optB88-vdW//rev-vdW-DF2 gives the reaction Al(CH3CH(CH2)CH3)3Cl* + ZrCl3* → Al(CH3CH(CH2)CH3)2Cl* + Zr(CH3CH(CH2)CH3)Cl3* on Al-terminated D023-ZrAl3(110) (remark: this method puts whole depositions too far uphill) a reaction energy relative to isolated adsorbed species, without coadsorbate interactions of -0.76 eV. harmonic transition-state theory on r2SCAN+rVV10//rev-vdW-DF2 gives the reaction IrCp(CO)2* → Ir(CO)2* + (Cp)* on Ir(100) (remark: the same calculation in rev-vdW-DF2 missed its lab check on barriers; an adsorbate's ring lies on the surface, and has nearly left its metal; it probably has a faster way to split) a log10 of the rate constant of the forward reaction in s⁻¹ at 200 °C of 5.1, a log10 of the rate constant of the forward reaction in s⁻¹ at 300 °C of 6.6 and a log10 of the rate constant of the forward reaction in s⁻¹ at 400 °C of 7.6. GGA-PBEsol predicts that a free-standing 0.79 nm thick (0001) film of Co [P63/mmc] (4 atomic layers, with 9.6 H atoms/nm² adsorbed in an ordered layer on the top face) (remark: not checked against measurements) has an adsorption energy per H atom relative to ½ H$_{2}$ (negative = bound, no ZPE) of -0.71 eV. r²SCAN predicts that a Si vacancy near the interface of Si4O5N2 on Si(001) (0.6 Å into the Si from interface 2, at a site bonded to 2 O + 2 Si, Fermi level at the VBM of Si, against Si) (remark: one site in one model; a nearby site is lower; a lower state of another sort isn't counted; the defect moves or rebonds away from this site; includes a wider rearrangement of the stack; its rebonding leaves an atom further out short of a bond; not checked against measurements) has a defect formation energy in charge state -1 of 3.74 eV. r2SCAN + T-matrix and Boltzmann transport gives the Co$_\text{Ga}$ defect in gallium mononitride (GaN) (defect charge +2, conc. 1E20 cm-3, w/o free-carrier scattering, directional avg.) (remark: this method missed its lab check on dopants that give free carriers; the defect's scattering is probably a little low; the change in the bonds probably reaches beyond the atoms calculated) a κ$_{L}$ (300 K, boundary MFP 20 nm) of 17.1 W m⁻¹ K⁻¹, a κ$_{L}$ (300 K, boundary MFP 100 nm) of 40.5 W m⁻¹ K⁻¹ and a κ$_{L}$ (300 K, boundary MFP 1000 nm) of 87.4 W m⁻¹ K⁻¹. r2SCAN+rVV10 gives bare W(110) following nitrogen adsorption, 10.6 × 10¹⁴ cm⁻² N added (periodic surface cell, 0.85 nm² in area) (remark: a rebuilt layer, which a real surface needn't reach; from a provisional projection) a N-W ICOHP (avg.), added N attached to 4 W of -4.62 eV and an average N–W ICOBI of added N atoms coordinated to 4 W of 0.62. rev-vdW-DF2 gives Cp2Mg on the clean Cu(100) surface (molecular adsorption, coverage 0.99 nm⁻²) (remark: the same calculation in r2SCAN+rVV10 missed its lab check; at best metastable, as a reacted form is lower in r2SCAN+rVV10) an adsorption energy (negative if bound) of -0.79 eV. G0W0@r2SCAN + r2SCAN relaxation energies predicts that the Ru$_\text{Mg}$ defect in magnesium aluminium oxide spinel [Fd$\bar{3}$m] (remark: less sure for a partly filled d or f shell; an unsure finite-size correction; the carriers may be the host's own; a charge may not be stable; the host's gap may be too narrow; not converged with the cell's size; not checked against measurements) has a charge-state transition level (3+/2+) referenced to the VBM of 1.45 eV. r2SCAN ΔSCF on r2SCAN+rVV10 geometries predicts that an F atom (bonded to Ti of the surface) of intact adsorbed ClF3 on TiO$_{2}$(001) (anatase, hydroxylated, terminal OH at 4.7 nm⁻²) (surface coverage 0.78 nm⁻²) (remark: its lab check passed, but had no case like this; the real surface's full reconstruction is left out; partly dissociated, with a bond stretched by over 18%) has a F 1s core ionization energy (relative to the vacuum level of the surface with no adsorbate, calibrated using one experimental peak) of 689.79 eV. r²SCAN predicts that a freestanding 1.12-nm-thick (111)-oriented thin film of cubic ruthenium monoaluminide (RuAl) [Pm$\bar{3}$m] (13-atomic-layer slab, Al termination on both surfaces, ordered N overlayer adsorbed on the upper one at a coverage of 6.5 atoms/nm², 300 K, current ∥ [10$\bar{1}$], atomic-sphere projection) (remark: the adsorbed layer is unstable against desorbing as molecules) has a ballistic conductance projected onto layer 9 from the top (Al), normalised to the total of 0.4 %. r2SCAN+rVV10 predicts that the etch step CF4(g) → CF3 (on 3 Ta) + F (on 3 Ta) (CF4 breaking its C-F bond) on bare θ-TaN(0001), ending in Ta (0.89 nm² cell) (remark: not checked against measurements; a structure isn't fully relaxed; its electronic state is in doubt; the surface is metastable, as it has a lower form) has an activation barrier relative to the adsorbed state of 0.91 eV, a TS energy relative to separated reactants of 0.71 eV and a largest cumulative energy rise between any state and a later one on the reaction pathway of 0.91 eV. a mean-field microkinetic model on r2SCAN+rVV10//rev-vdW-DF2 (worse than guessing on published processes) gives thermal ALD of Pt from Pt(MeCp)(CH3)3 and O$_{2}$ (precursor first) on Pt(111) (doses: 10 Pa for 2 s then 100 Pa for 10 s, with 5 s purges) (remark: this model missed its lab check; the model has no sink for the precursor's carbon, so any that stays limits growth; no sign that the precursor is stable) a highest temperature of the ALD window, scanned from 50 to 400 °C of 400 °C. GGA-PBEsol gives a single Co adatom on Ru(0001) with Pb in a quarter of its top layer (remark: the same calculation in r2SCAN+rVV10 missed its lab check on metal adatoms; a lower site may have been missed; the adatom is metastable, as it's lower once it enters or rearranges the surface; the added element's arrangement is assumed) an adatom adsorption energy E$_{ads}$ (gas-phase atom as zero, negative if bound) of -4.475 eV. binary-encounter-Bethe (BEB) theory on G0W0 levels//ωB97X-D3(BJ) gives gaseous BCl3(SMe2) (name: trichloro(dimethyl sulfide)boron) (remark: not checked against measurements) an electron-impact TICS at 100 eV of 21.3 Å², an electron-impact TICS at 200 eV of 16.3 Å², an electron-impact TICS at 500 eV of 9.32 Å² and an electron-impact TICS at 1000 eV of 5.58 Å². r²SCAN gives a C dangling bond (backed by three C) with added H near the interface of SiO2 on diamond(111) (0.9 Å into the diamond from interface 2) (remark: one site in one model; a lower structure may be missing; not checked against measurements) a passivation reaction energy (negative if exothermic) exchanging atoms with H2 molecules (Fermi level at mid-gap of diamond) of -2.14 eV. PBEsol (partly with r2SCAN force constants) + T-matrix and Boltzmann transport predicts that P on O's site in rutile SnO2 [P42/mnm] (charge +3, P relaxed off the site, like an interstitial beside a vacancy, no free-carrier scattering, 1e20 defects/cm³) (remark: the same calculation in r2SCAN missed its lab check on dopants that give free carriers) has an average phonon-defect scattering rate at 1.5 THz due to the mass difference only of 0.014 ns⁻¹, an average phonon-defect scattering rate at 2 THz due to the mass difference only of 0.044 ns⁻¹, an average phonon-defect scattering rate at 3 THz due to the mass difference only of 0.47 ns⁻¹, an average phonon-defect scattering rate at 4 THz due to the mass difference only of 6.3 ns⁻¹, an average phonon-defect scattering rate at 6 THz due to the mass difference only of 18 ns⁻¹ and an average phonon-defect scattering rate at 8 THz due to the mass difference only of 6.7 ns⁻¹. LAK on r2SCAN geometries predicts that an O atom (bonded to 1 In, 1 Ga and 1 Zn; 2.92 Å from the defect) at an O vacancy holding two H (charge 0; as two H on metals; the missing O was bonded to 1 In, 1 Ga and 2 Zn; nearest metals Ga at 1.8 Å, Zn at 2.1 Å, In at 2.4 Å, Zn at 2.6 Å and Ga at 3.3 Å) in In-Ga-Zn oxide (amorphous, 1:1:4 metal atomic ratio) (remark: such values missed their lab check; a learned potential made the glass) has a ¹⁷O quadrupolar coupling constant C_Q of 4.68 MHz. DD-r2SCAN predicts that a vanadium substitutional on Y in bixbyite yttrium(III) oxide (6-coordinate Y site, mean Y–O bond length 2.28 Å, spin-only moments 1 μB (charge +1) and 2 μB (charge 0)) (remark: such values missed their lab check) has a luminescence band width at 0 K for capture of an electron by the defect with charge +1 of 0.68 eV. r2SCAN+rVV10 gives the reaction CH3* + H* → CH4(g) (recombinative desorption) at two bonded surface atoms (In-CH3 and P-H) on otherwise clean 2×2 reconstruction of the InP(111)A face (slab model with a 1.80 nm² lateral cell) (remark: this method missed its lab check on barriers; a higher saddle may lie on the way) an E$_{a}$ of 1.70 eV and a reverse barrier from the adsorbed products of 2.14 eV. HSE06 ΔSCF predicts that an Al atom (bonded to 3 O at 1.81 to 1.90 Å, 1 C at 2.01 Å and 1 F at 2.15 Å; bonded to the added F; 1.0 Å into the amorphous Al2O3 from the interface at the C face (000-1) of 4H-SiC) at a C dangling bond (backed by three Si) with added F (charge 0; 0.4 Å into the 4H-SiC from the interface at the C face (000-1) of 4H-SiC) in a stack of Al2O3 on 4H-SiC(0001) (remark: atoms' shifts narrowly missed their lab check; one small model of the interface; includes a wider rearrangement of the stack; the frozen core made Al's shifts 12% off in test molecules) has an Al 2p core-electron binding energy shift (ΔCEBE), zeroed at the interior average of the amorphous Al$_{2}$O$_{3}$ film without the defect of -0.04 eV. PBEsol on r2SCAN+rVV10 geometries gives perovskite SrHfO3 with 1 Mg for Hf and 1 W for Hf in 8 formula units (lowest arrangement found, stress-free, space group P-1, pseudocubic axes a ≤ b ≤ c) (remark: this method missed its lab check) an optical relative permittivity parallel to a of 4.53, an ε$_{∞}$ along b of 4.55 and a clamped-ion dielectric constant in the c direction of 4.51. transition-state theory on HSE06-D3(BJ)//r2SCAN+rVV10 predicts that the etch step (*O)SiF3 + HCl(g) + NH3(g) → *OH + NH3(g) + SiClF3(g) (HCl breaking the last Si-O back bond, with NH3 as the proton's relay; once the site has reacted with 2 HF) on α-cristobalite SiO$_{2}$(101) surface with 4.9 single silanols/nm² (simulation box with 1.63 nm² in-plane area) (remark: r2SCAN+rVV10 missed its lab check on barriers; a higher saddle may lie on the way; a proton is already shared or passed in the adsorbed state; the products lie above the transition state; the saddle covers only a later part of the step) has a log10 of the rate constant in s⁻¹ for reaction from the adsorbed state at 25 °C of -13.5, a log10 of the rate constant in s⁻¹ for reaction from the adsorbed state at 250 °C of -2.4 and a log10 of the rate constant in s⁻¹ for reaction from the adsorbed state at 600 °C of 3.5. r2SCAN with semicore states gives an O atom (bonded to 1 In and 2 Ga at 1.83 to 2.31 Å) in In-Ga-Zn oxide (amorphous, 1:3:6 metal atomic ratio) (quenched structure 8, no defects) (remark: such values missed their lab check; a learned potential made the glass) a ¹⁷O quadrupolar coupling constant C_Q of 5.38 MHz. optB86b-vdW gives a bilayer of GaSe-type GaInS2 (S-Ga-In-S from the bottom) in AbbA CaaC stacking (stacking notation starts at the bottom, capitals mark anions) (remark: not checked against measurements) an energy difference ΔE from the AbbA BccB stacking order of 3.93 meV per unit cell, a vertical separation between the closest atomic planes of neighboring layers of 3.043 Å, a change in electrostatic potential from the bottom vacuum to the top vacuum of -669.4 mV, an interlayer shear phonon frequency with the layers treated as rigid of 14.9 cm^-1 and an ω$_{LBM}$ (rigid layers) of 28.1 cm^-1. r2SCAN on HSE06 geometries predicts that Al$_\text{Si}$-N$_\text{O}$ in sinoite (disilicon dinitride oxide) (charge 0, spin 1, about C1 symmetry, nucleus: N with 3 Si at 1.69 to 1.74 Å, 2.74 Å from the atom with the most spin) has a quadrupolar coupling constant C$_{Q}$ for nitrogen-14 of -1.66 MHz and a site spin magnetisation (Voronoi-cell integration) of 0.056 electrons. G0W0@ωB97X-D3(BJ)//ωB97X-D3(BJ) gives gaseous AlHPh (name: hydrido(phenyl)aluminium) (remark: not checked against measurements) an E$_{B}$ of occupied level 7 (numbered from the HOMO, degenerate levels grouped) of 12.6 eV, an E$_{B}$ of occupied level 8 (numbered from the HOMO, degenerate levels grouped) of 12.9 eV, an E$_{B}$ of occupied level 9 (numbered from the HOMO, degenerate levels grouped) of 13.9 eV, an E$_{B}$ of occupied level 10 (numbered from the HOMO, degenerate levels grouped) of 14.2 eV, an E$_{B}$ of occupied level 11 (numbered from the HOMO, degenerate levels grouped) of 14.5 eV and an E$_{B}$ of occupied level 12 (numbered from the HOMO, degenerate levels grouped) of 14.9 eV. HSE predicts that P on Ge's site with added H near the interface of pseudomorphic Si0.5Ge0.5 on Si(001) (3.5 angstroms inside the Si$_{0.5}$Ge$_{0.5}$ from interface 1) (remark: one site in one model; this method missed its lab check) has an isotropic Ge-73 hyperfine coupling constant of the atom with the largest spin density, charge state +1 of -41.1 MHz. rev-vdW-DF2 predicts that O$_{2}$ on Cl-precovered Rh(211) (5.6 Cl/nm²) (slab area 1.07 × 10⁻¹⁴ cm² per cell) (remark: this method missed its lab check on clean surfaces; an adsorbed state may be short-lived) has an adsorption energy E$_{ads}$ (negative = bound) of -1.08 eV. r²SCAN gives the Cd$_\text{Al}$ defect in cubic Al$_{8}$SbAs$_{7}$ [F$\bar{4}$3m] (ordered alloy, 16e, local environment 3As+1Sb, average bond 2.49 Å) a Bader charge of the Cd atom in charge state -1 of 0.46 e. PBEsol on r2SCAN geometries predicts that Bi on Ta's site in amorphous TaC (mean over sites) (remark: not checked against measurements; a learned potential made the glass; some hops don't start from their lowest state; only 2 sites gave a value; sites were chosen for an easy hop of the host's atom) has a migration barrier into a neighboring Ta vacancy of 0.79 eV. HSE gives Ca on Zr's site in HfZrO4 [P21] (an ordered alloy) a minimum Ca–O interatomic distance in charge state 0 of 2.13 Å, an off-centre displacement of the Ca atom at charge 0 of 0.24 Å, a minimum Ca–O interatomic distance in charge state -2 of 2.19 Å and an off-centre displacement of the Ca atom at charge -2 of 0.05 Å. r2SCAN + harmonic transition-state theory gives N$_\text{i}$ diffusion in hexagonal vanadium disilicide (VSi$_{2}$) [P6$_{2}$22] (parallel to the (001) plane, where diffusion is fastest, p(N$_{2}$) = 1 bar, dilute limit, compound formation neglected) (remark: not checked against measurements) a log₁₀[Φ/(atoms m⁻¹ s⁻¹)] at 100 °C of -17.1, a log₁₀[Φ/(atoms m⁻¹ s⁻¹)] at 400 °C of -1.7 and a log₁₀[Φ/(atoms m⁻¹ s⁻¹)] at 800 °C of 5.5.